Calculated properties

GGA-PBEsol gives orthorhombic Al2 Ba1 Se4 in Cccm an average high-frequency dielectric constant of 5.468 and a directionally averaged long-wavelength refractive index of 2.338.